Task: estimate the r2SCAN+rVV10 result for the etch step CCl4(g) → CCl3 (on 2 Ga) + Cl (on 1 Ga), where the CCl3 is held only through its Cl, with no bond from its C to the surface (CCl4 breaking its C-Cl bond) on bare GaN(10-10) slab (in-plane cell area of 0.99 nm²) (remark: a structure isn't fully relaxed; charges from the smooth valence density).
Answer: q_Bader(reacting Ga) at the TS 1.61 e, q_Bader(reacting N) at the TS -1.50 e, q_Bader(reacting C) at the TS 0.40 e and q_Bader(reacting Cl) at the TS -0.55 e